1. SiH₂Cl adsorbed on (100)-oriented, Co/Si-terminated CoSi after prior adsorption of 8.5 Cl atoms per nm², 1.17 nm² surface supercell: rev-vdW-DF2 (remark: this method missed its lab check on clean surfaces; the surface itself rearranges; the layer rearranges into a higher form than its reference, and a lower one may exist) ΔE_form with SiH₄, HCl and H₂ gases as the energy reference -0.57 eV, change in adsorption energy relative to the clean surface (positive = weaker binding) 1.71 eV
2. interstitial O in amorphous InGaZnO4 (cooled at 3 K/ps), at a site where it rests at charge 0 as a peroxide ion, with O bonded to Ga at 2.04 Å, Zn at 2.13 Å, In at 2.27 Å, and O bonded to In at 2.16 Å, In at 2.20 Å, Fermi level at the conduction band minimum, against ½O2: DD-PBE0 (remark: a learned potential made the glass; not checked against measurements, and a related check on crystals missed; one site in one model; includes a lasting rearrangement of the glass) formation energy in charge state 0 0.59 eV